1. BAs (F4̄3m), in biaxial tension in (110), equal strains in the plane, free along its normal: r²SCAN out-of-plane strain at 12% biaxial strain -1.4 %, out-of-plane strain at 14% biaxial strain -1.5 %, out-of-plane strain at 16% biaxial strain -1.6 %, out-of-plane strain at 18% biaxial strain -1.6 %, out-of-plane strain at 20% biaxial strain -1.7 %
2. Ru (P63/mmc), in shear on (11-20) along [0001], other stresses relaxed: r²SCAN (remark: past the first instability in r2SCAN) strain normal to the shear plane at 14% shear strain 0.2 %, strain normal to the shear plane at 17.5% shear strain 0.1 %, strain normal to the shear plane at 19.2% shear strain -0.1 %, strain normal to the shear plane at 21% shear strain -0.4 %
3. BeSe (F4̄3m), in shear on (111) along [-1-12], other stresses relaxed: r²SCAN strain normal to the shear plane at 1.4% shear strain 0.0 %, strain normal to the shear plane at 3.5% shear strain 0.0 %, strain normal to the shear plane at 7% shear strain 0.2 %, strain normal to the shear plane at 10.5% shear strain 0.5 %, strain normal to the shear plane at 14% shear strain 0.9 %, strain normal to the shear plane at 17.5% shear strain 1.4 %
4. CdTe (F-43m), in biaxial tension in (100), equal strains in the plane, free along its normal: r²SCAN out-of-plane strain at 0.8% biaxial strain -1.1 %, out-of-plane strain at 2% biaxial strain -2.7 %, out-of-plane strain at 4% biaxial strain -5.6 %, out-of-plane strain at 6% biaxial strain -8.6 %, out-of-plane strain at 8% biaxial strain -11.8 %, out-of-plane strain at 10% biaxial strain -15.1 %
5. SiC (P63mc), wurtzite structure, in shear on (10-10) along [-12-10], other stresses relaxed: r²SCAN strain normal to the shear plane at 21% shear strain 2.8 %, strain normal to the shear plane at 24.5% shear strain 3.4 %, strain normal to the shear plane at 28% shear strain 4.1 %, strain normal to the shear plane at 31.5% shear strain 4.6 %, strain normal to the shear plane at 35% shear strain 5.0 %
6. BeO (P6₃mc), wurtzite structure, in shear on (10-10) along [-12-10], other stresses relaxed: r²SCAN strain normal to the shear plane at 1.4% shear strain 0.0 %, strain normal to the shear plane at 3.5% shear strain 0.1 %, strain normal to the shear plane at 7% shear strain 0.5 %, strain normal to the shear plane at 10.5% shear strain 1.0 %, strain normal to the shear plane at 14% shear strain 1.7 %, strain normal to the shear plane at 17.5% shear strain 2.5 %
7. InP (F4̄3m), ordered Al-for-In substitution (1 per 8 In sites), neutral In7AlP8 cell of symmetry F-43m, in shear on (111) along [11-2], other stresses relaxed: r²SCAN strain normal to the shear plane at 21% shear strain -0.4 %, strain normal to the shear plane at 24.5% shear strain -0.6 %, strain normal to the shear plane at 28% shear strain -0.9 %, strain normal to the shear plane at 31.5% shear strain -1.3 %, strain normal to the shear plane at 35% shear strain -1.6 %, strain normal to the shear plane at 38.5% shear strain -2.0 %